Calculated properties

We ran B3LYP-D4/C-PCM with 12 explicit outer waters on the aqueous species Ga(C3H4N2)(OH)(H2O)4²⁺ (octahedral, singlet, ligand bound by 1 ring N, protonated at ring N; ligand, in any protonation state: imidazole) and found that its avg. d(Ga–N_ring) is 2.024 angstrom, its mean Ga–OH bond distance is 1.922 angstrom, its mean bond length ⟨Ga–Ow⟩ is 2.038 angstrom, its count of donated hydrogen bonds to outer-sphere water is 10 and its number of hydrogen bonds accepted from outer-sphere water molecules is 2. When [Ga(C3H4N2)(H2O)5]³⁺ dissolved in water (octahedral, singlet, ligand bound by 1 ring N, protonated at ring N; ligand, in any protonation state: pyrazole) is calculated with B3LYP-D4/C-PCM with 12 explicit outer waters, the avg. d(Ga–N_ring) is 2.035 angstrom, the mean bond length ⟨Ga–Ow⟩ is 2.010 angstrom, the count of donated hydrogen bonds to outer-sphere water is 11 and the number of hydrogen bonds accepted from outer-sphere water molecules is 0.00. When the aqueous species Ga(C2H3N3)(OH)(H2O)4²⁺ (octahedral, singlet, ligand bound by 1 ring N, protonated at ring N; ligand, in any protonation state: 1,2,4-triazole) is calculated with B3LYP-D4/C-PCM with 12 explicit outer waters, the avg. d(Ga–N_ring) is 2.057 angstrom, the mean Ga–OH bond distance is 1.875 angstrom, the mean bond length ⟨Ga–Ow⟩ is 2.055 angstrom, the count of donated hydrogen bonds to outer-sphere water is 9 and the number of hydrogen bonds accepted from outer-sphere water molecules is 3.